Computed values

Formula  Case  Method  Remark  Quadrupole coupling C_Q of ⁷¹Ga [MHz]  Field-gradient asymmetry η
low-density a-InGaZnO₄ (ρ = 4.75 g/cm³)  Ga atom (bonded to 4 O; 3.67 Å from the defect) (the lower in coupling of 2 such) at an O vacancy holding one H (charge +1; as H on metal; the missing O was bonded to 2 In, 1 Ga and 1 Zn; nearest metals Ga at 2.0 Å, In at 2.0 Å, In at 2.5 Å, Zn at 2.8 Å and Zn at 3.5 Å)  DFT-r2SCAN  such values missed their lab check; a learned potential made the glass  -20.3  0.88